Calculations on the conversion of adsorbed Ru(acac)3 into adsorbed Ru(acac)2 plus adsorbed acac on Ru(10-15) covered beforehand with 5.9 NH per nm² (1.69 nm² cell, acac: acetylacetonate) with harmonic transition-state theory on RPBE//rev-vdW-DF2 (remark: the layer rearranges into a higher form than its reference, and a lower one may exist; the search may have missed a lower arrangement of the layer; may be too fast, as any rise to the separated fragments isn't counted; the reactant is unbound in this method, so this means little) yield a log10(k<sub>1</sub>/s⁻¹), forward step, T = 200 °C of 10.1, a log10(k<sub>1</sub>/s⁻¹), forward step, T = 300 °C of 10.6 and a log10(k<sub>1</sub>/s⁻¹), forward step, T = 400 °C of 10.9.
With harmonic transition-state theory on optB88-vdW//rev-vdW-DF2, we obtain for the elementary step MoO<sub>2</sub>Br<sub>2</sub>* → MoO<sub>2</sub>Br* + Br* on H-covered Mo(321) with 10.8 preadsorbed H atoms per nm² (1.11 nm² surface supercell) (remark: the same calculation in rev-vdW-DF2 missed its lab check on clean surfaces' barriers; it may split as it lands; a ligand has nearly left the adsorbed molecule; the layer rearranges into a higher form than its reference, and a lower one may exist; may be too fast, as any rise to the separated fragments isn't counted) a log10(k<sub>1</sub>/s⁻¹), forward step, T = 200 °C of 10.4, a log10(k<sub>1</sub>/s⁻¹), forward step, T = 300 °C of 10.7 and a log10(k<sub>1</sub>/s⁻¹), forward step, T = 400 °C of 10.9.
Calculations on Cl transfer to the surface (Ti(CH<sub>3</sub>)Cl<sub>3</sub>* → Ti(CH<sub>3</sub>)Cl<sub>2</sub>* + Cl*) on the Si-terminated C54-TiSi<sub>2</sub>(111) slab with a preadsorbed Si adlayer of 8.8 atoms nm⁻² (1.36 nm² surface supercell) with harmonic transition-state theory on optB88-vdW//rev-vdW-DF2 (remark: the same calculation in rev-vdW-DF2 missed its lab check on clean surfaces' barriers; may be too fast, as any rise to the separated fragments isn't counted) yield a log10(k<sub>1</sub>/s⁻¹), forward step, T = 200 °C of 8.0, a log10(k<sub>1</sub>/s⁻¹), forward step, T = 300 °C of 8.8, a log10(k<sub>1</sub>/s⁻¹), forward step, T = 400 °C of 9.4 and a log10 of the reactive sticking probability at 300 °C of -2.9.
Calculations on the reaction Co(iPr-amd)2* → Co(iPr-amd)* + iPr-amd* on Co/Si-terminated CoSi(100) precovered with 5.1 Cl per nm² (1.56 nm² cell, iPr-amd: N,N'-diisopropylacetamidinate) with harmonic transition-state theory on r2SCAN+rVV10//rev-vdW-DF2 (remark: the same calculation in rev-vdW-DF2 missed its lab check on clean surfaces' barriers; the energy of spin polarization is rev-vdW-DF2's; includes a transfer of charge that depends on the cell, and is probably overstated; the surface itself rearranges; the layer rearranges into a higher form than its reference, and a lower one may exist; a lower path may have been missed; no saddle was found on the path; the slab's lower magnetic state isn't used; may be too fast, as any rise to the separated fragments isn't counted; may be off by tenths of an eV, from the treatment of spin; may be bound too weakly, as this method favours another spin) yield a log10(k<sub>1</sub>/s⁻¹), forward step, T = 200 °C of -9.5, a log10(k<sub>1</sub>/s⁻¹), forward step, T = 300 °C of -6.5 and a log10(k<sub>1</sub>/s⁻¹), forward step, T = 400 °C of -4.4.
Calculations on the reaction Ni(tmeda)(CH3)Cl* → Ni(tmeda)Cl* + CH3* on Al-terminated Ni2Al3(10-11) (tmeda: tetramethylethylenediamine) with harmonic transition-state theory on RPBE//rev-vdW-DF2 (remark: a bond is so stretched that an adsorbate may be little more than its pieces) yield a log10(k<sub>1</sub>/s⁻¹), forward step, T = 200 °C of 10.4, a log10(k<sub>1</sub>/s⁻¹), forward step, T = 300 °C of 10.9 and a log10(k<sub>1</sub>/s⁻¹), forward step, T = 400 °C of 11.2.
Calculations on *CCHCHCHCC + *O → *CCCHCHCC + *OH on Ir(100) with harmonic transition-state theory on RPBE//rev-vdW-DF2 yield a log10 of the forward rate coefficient in s⁻¹ per surface site at 200 °C, for unit coverages of the reactants of -1.1, a log10 of the forward rate coefficient in s⁻¹ per surface site at 300 °C, for unit coverages of the reactants of 1.5, a log10 of the forward rate coefficient in s⁻¹ per surface site at 400 °C, for unit coverages of the reactants of 3.4 and a log10 of the backward rate constant in site⁻¹ s⁻¹ at 300 °C and unit coverages of -1.4.
Calculations on *Hf(NH<sub>3</sub>)F<sub>4</sub> → *Hf(NH<sub>3</sub>)F<sub>3</sub> + *F on the Hf/N-terminated HfN(100) facet with harmonic transition-state theory on rev-vdW-DF2 (remark: this method missed its lab check on barriers) yield a log10(k<sub>1</sub>/s⁻¹), forward step, T = 200 °C of -1.4, a log10(k<sub>1</sub>/s⁻¹), forward step, T = 300 °C of 0.8, a log10(k<sub>1</sub>/s⁻¹), forward step, T = 400 °C of 2.4 and a log10 of the backward rate constant in site⁻¹ s⁻¹ at 300 °C and unit coverages of 6.4.
With harmonic transition-state theory on RPBE//rev-vdW-DF2, we obtain for the reaction Rh(MeCp)(chd)* + O* → Rh(cyclo[CH2CHCHCHCHCH])(MeCp)* + OH* on Rh(211) precovered with 7.9 O per nm² (1.78 nm² cell, chd: 1,3-cyclohexadiene) (remark: the layer rearranges into a higher form than its reference, and a lower one may exist; an adsorbate's ring lies on the surface, and has nearly left its metal; may be too fast, as any rise to the separated fragments isn't counted) a log10 of the forward rate coefficient in s⁻¹ per surface site at 200 °C, for unit coverages of the reactants of 0.7, a log10 of the forward rate coefficient in s⁻¹ per surface site at 300 °C, for unit coverages of the reactants of 2.7 and a log10 of the forward rate coefficient in s⁻¹ per surface site at 400 °C, for unit coverages of the reactants of 4.1.
Calculations on CH<sub>3</sub>NH<sub>2</sub>* → CH<sub>3</sub>NH* + H* on Pt(111) with harmonic transition-state theory on optB88-vdW//rev-vdW-DF2 (remark: the same calculation in rev-vdW-DF2 missed its lab check on barriers) yield a log10(k<sub>1</sub>/s⁻¹), forward step, T = 200 °C of 1.1, a log10(k<sub>1</sub>/s⁻¹), forward step, T = 300 °C of 3.2, a log10(k<sub>1</sub>/s⁻¹), forward step, T = 400 °C of 4.7, a log10 of the backward rate constant in site⁻¹ s⁻¹ at 300 °C and unit coverages of 7.8 and a log10 of the reactive sticking probability at 300 °C of -1.7.
With harmonic transition-state theory on r2SCAN+rVV10//rev-vdW-DF2, we obtain for cyclo[C(CH<sub>2</sub>)CCCHCH]* → cyclo[C(CH)CCCHCH]* + H* on the Al-terminated D0_23-ZrAl<sub>3</sub>(110) surface (remark: the same calculation in rev-vdW-DF2 missed its lab check on barriers) a log10(k<sub>1</sub>/s⁻¹), forward step, T = 200 °C of -0.1, a log10(k<sub>1</sub>/s⁻¹), forward step, T = 300 °C of 2.2, a log10(k<sub>1</sub>/s⁻¹), forward step, T = 400 °C of 3.9 and a log10 of the backward rate constant in site⁻¹ s⁻¹ at 300 °C and unit coverages of 2.7.
With harmonic transition-state theory on rev-vdW-DF2, we obtain for the reaction Ni(CH<sub>2</sub>CHCH<sub>2</sub>)<sub>2</sub>* → Ni(CH<sub>2</sub>CHCH<sub>2</sub>)* + CH<sub>2</sub>CHCH<sub>2</sub>* on the Al/Ni termination of NiAl(110) precovered by C<sub>2</sub>H<sub>5</sub> at 5.3 per nm² (0.94 nm² surface supercell) (remark: this method missed its lab check on clean surfaces' barriers; the layer has a lower arrangement that the search missed; the layer rearranges into a higher form than its reference, and a lower one may exist; may be too fast, as any rise to the separated fragments isn't counted) a log10(k<sub>1</sub>/s⁻¹), forward step, T = 200 °C of -6.0, a log10(k<sub>1</sub>/s⁻¹), forward step, T = 300 °C of -2.9, a log10(k<sub>1</sub>/s⁻¹), forward step, T = 400 °C of -0.7 and a base-10 logarithm of the reaction probability per incident gas molecule at 300 °C, if not blocked by the layer of -15.5.
With harmonic transition-state theory on r2SCAN+rVV10//rev-vdW-DF2, we obtain for Cu(dmap)2* → Cu(CH<sub>3</sub>N(CH<sub>3</sub>)CH<sub>2</sub>C(CH<sub>3</sub>)O)(dmap)* + H*, θ-CuAl<sub>2</sub>(001) (Al-terminated), 2.7 C<sub>2</sub>H<sub>5</sub> nm⁻² precoverage (1.83 nm² cell, dmap: 1-dimethylamino-2-propoxide) (remark: the same calculation in rev-vdW-DF2 missed its lab check on clean surfaces' barriers; the surface itself rearranges; an adsorbed state may be short-lived; may be too fast, as any rise to the separated fragments isn't counted; further bonds break past the saddle) a log10(k<sub>1</sub>/s⁻¹), forward step, T = 200 °C of -5.5, a log10(k<sub>1</sub>/s⁻¹), forward step, T = 300 °C of -2.1 and a log10(k<sub>1</sub>/s⁻¹), forward step, T = 400 °C of 0.3.